{"formula": "NbO4Tl3", "sg": "Imm2", "case": "Hg_Tl (3-fold site), substituted fraction x = 1/12", "xc": "GGA-PBEsol", "net μ_spin per cell [μ_B]": 1, "maximum site-projected spin moment [μ_B]": 0.182}
{"formula": "CdCs2S2", "sg": "Ibam", "case": "Br_S, substituted fraction x = 1/12", "xc": "r2SCAN+D3(BJ)-ATM", "net μ_spin per cell [μ_B]": 1, "maximum site-projected spin moment [μ_B]": 0.184}